formula  symmetry  theory  shear modulus × atomic spacing / surface energy (RPA)
CrB-type YGe  -  derived from r²SCAN, and from the RPA on the lowest face (on RPBE's orbitals, with r²SCAN's relaxation)  14.1
NaLaPb2  P4/mmm  derived from r²SCAN, and from the RPA on the lowest face (on RPBE's orbitals, with r²SCAN's relaxation)  10.8
Dy2RhAl4Si2  I4/mmm  derived from r²SCAN, and from the RPA on the lowest face (on RPBE's orbitals, with r²SCAN's relaxation)  14.0
AlB2-type YB2  -  derived from r²SCAN, and from the RPA on the lowest face (on RPBE's orbitals, with r²SCAN's relaxation)  18.1
TiWB2  Amm2  derived from r²SCAN, and from the RPA on the lowest face (on RPBE's orbitals, with r²SCAN's relaxation)  14.6
L12 Ni3Ge  -  derived from r²SCAN, and from the RPA on the lowest face (on RPBE's orbitals, with r²SCAN's relaxation)  10.7
ZrNiAu  I4mm  derived from r²SCAN, and from the RPA on the lowest face (on RPBE's orbitals, with r²SCAN's relaxation)  8.0
MgB  Cmcm  derived from r²SCAN, and from the RPA on the lowest face (on RPBE's orbitals, with r²SCAN's relaxation)  18.5
V6OsSi  Pm-3  derived from r²SCAN, and from the RPA on the lowest face (on RPBE's orbitals, with r²SCAN's relaxation)  8.7
V7Ge  Pm-3  derived from r²SCAN, and from the RPA on the lowest face (on RPBE's orbitals, with r²SCAN's relaxation)  8.1
YCu4Ga  Cmmm  derived from r²SCAN, and from the RPA on the lowest face (on RPBE's orbitals, with r²SCAN's relaxation)  8.4
Lu2RhAl4Si2  I4/mmm  derived from r²SCAN, and from the RPA on the lowest face (on RPBE's orbitals, with r²SCAN's relaxation)  12.9
CrB-type NbB  -  derived from r²SCAN, and from the RPA on the lowest face (on RPBE's orbitals, with r²SCAN's relaxation)  13.7
CaGe  Cmcm  derived from r²SCAN, and from the RPA on the lowest face (on RPBE's orbitals, with r²SCAN's relaxation)  17.4
Co2AlSi2  P-3m1  derived from r²SCAN, and from the RPA on the lowest face (on RPBE's orbitals, with r²SCAN's relaxation)  14.1
SrNi2Zn  Pmma  derived from r²SCAN, and from the RPA on the lowest face (on RPBE's orbitals, with r²SCAN's relaxation)  16.0
B11 TiCu  -  derived from r²SCAN, and from the RPA on the lowest face (on RPBE's orbitals, with r²SCAN's relaxation)  7.68
PdIn  Pm-3m  derived from r²SCAN, and from the RPA on the lowest face (on RPBE's orbitals, with r²SCAN's relaxation)  7.67